{"formula": "TaN(001)/a-Al2O3/TaN(001) (+4.8 O/nm²)", "case": "N vacancy (in the electrode's outer plane; nearest its centre are Ta at 1.8 Å, Ta at 2.2 Å and Ta at 2.2 Å) in a stack", "xc": "PBEsol on r²SCAN geometries", "remark": "atoms' shifts narrowly missed their lab check; one small model of the interface; the stack has a lower, rebuilt form", "initial-state N 1s BE with the defect minus that without it, for one atom 3.2 Å from the defect center [eV]": 0.10, "initial-state O 1s BE with the defect minus that without it, for one atom 3.3 Å from the defect center [eV]": -0.18}